Simulation summary

We ran r²SCAN on La2Au (Pnma) and found that its average partial charge on lanthanum by Bader partitioning is 1.11 e and its average partial charge on gold by Bader partitioning is -2.22 e.

When KNbOBr2Cl2 (C2) is calculated with r2SCAN+rVV10, the average partial charge on potassium by Bader partitioning is 0.86 e, the average partial charge on niobium by Bader partitioning is 2.51 e, the average partial charge on oxygen by Bader partitioning is -1.05 e, the average partial charge on bromine by Bader partitioning is -0.55 e and the average partial charge on chlorine by Bader partitioning is -0.61 e.

When Ho2Au5F21 (P-1) is calculated with r²SCAN, the average partial charge on holmium by Bader partitioning is 2.43 e, the average partial charge on gold by Bader partitioning is 1.59 e and the average partial charge on fluorine by Bader partitioning is -0.61 e.

When ZnVSiO5 (P-1) is calculated with r2SCAN+U, the average partial charge on zinc by Bader partitioning is 1.39 e, the average partial charge on vanadium by Bader partitioning is 2.28 e, the average partial charge on silicon by Bader partitioning is 3.32 e and the average partial charge on oxygen by Bader partitioning is -1.40 e.